DFT results

DD-RSH-CAM predicts that Mn on Sb's site in rhombohedral Sb2Te3 in R-3m (remark: this charge state isn't settled) has a Mn–Te nearest-neighbour bond length for charge -1 of 2.94 Å and a displacement of Mn from the lattice site in charge state -1 of 0.13 Å.